First-principles data

We ran mBEEF on a neutral Hg-on-Zn antisite (next to 4 Te) in HgZnSeTe [P3m1] (32-atom cell) and found that its calculated highest occupied to lowest unoccupied eigenvalue gap is 0.000 eV.